DFT results

| formula | space group | system | method | remark | result |
|---|---|---|---|---|---|
| intermetallic BaAu2GaAl | I-4m2, #119 | (100)-oriented surface, 8.9 Å film | SG4 | - | density of states within about 0.2 eV of the Fermi level 0.711 states/eV per atom |
| Sc2C3N6 | R-3c | B substituting for C, 1 in 12 | DFT (PBEsol) | - | calculated widest gap near the Fermi level 3.064 eV; calculated gap between filled and empty levels 0.000 eV |
| LuPd2Si2 (lutetium palladium silicide) | I4/mmm, #139 | - | OFR2 | - | density of states within about 0.4 eV of the Fermi level 0.483 states/eV per atom |
| Cu2CdSnSSe3 | Cm, #8 | Te-for-Se substitution (site 2 of 2), 1 in 12 | DFT (r2SCAN) | - | calculated widest gap near the Fermi level 0.393 eV; calculated gap between filled and empty levels 0.052 eV |
| Ti4SnC2Se | P-6m2, #187 | (11-20)-oriented surface, 4.8 Å film | DFT (LDA) | doubtful: it includes the strain energy of another functional's geometry | surface energy 2.32 J/m2 |
| intermetallic EuPd3 | - | (111) film, about 7 Å thick, with Y for the outermost Eu | HSE03 | - | net moment 0.51 μB/atom |
| Cd2Hg3Zn3Te8 (cadmium mercury zinc telluride) | P-4, #81 | Sb-for-Zn substitution (site 2 of 2), 1 in 6 | DFT (r2SCAN) | - | calculated widest gap near the Fermi level 0.367 eV; calculated gap between filled and empty levels 0.000 eV |
| intermetallic CsKZnSn | P2_1/m, #11 | Rb-for-Cs substitution, 1 in 8 | DFT (PBEsol) | - | calculated widest gap near the Fermi level 0.211 eV; calculated gap between filled and empty levels 0.211 eV |
| Ru2CoNi | Pmmm | - | DFT (PBEsol) | - | volume 11.9 Å³/atom |
| sodium lanthanum titanate | Pmn2_1, #31 | neutral O-site vacancy (site 2 of 4), 40-atom cell, from the pure elements | DFT (PBEsol) | - | defect formation energy 5.26 eV |
| NbWV2S8 | Pmm2 | - | rVV10 | - | density of states within about 0.4 eV of the Fermi level 0.476 states/eV per atom; spin polarisation near the Fermi level -15.59 %; largest spin moment on one atom 0.980 μB |
| Cs2K2ZnSb2 (cesium potassium zinc antimonide) | R-3m, #166 | neutral Sb-site vacancy, 28-atom cell | vdW-DF-C09 | doubtful: the moment doesn't fit the electron count, so bands are partly filled on this k-mesh | calculated widest gap near the Fermi level 0.482 eV; calculated gap between filled and empty levels 0.000 eV |